Formula, System, Method, Remark, Bilayer energy minus that of the AcBbA BcCaB stacking order [meV per unit cell], Vertical separation between the closest atomic planes of neighboring layers [angstrom]
bilayer of α-In2Se3-type In2S3 (fourfold side down) on α-In2Se3-type In2S3 (fourfold side up) midway between AcBbA BcCaB and AcBbA CaAbC stacking, "under -4% biaxial strain, stacking listed bottom to top, anions in uppercase", optB86b-vdW, "not checked against measurements; a layer's own planes slip at some shifts, so it may keep its form only by symmetry", 15.29, 3.124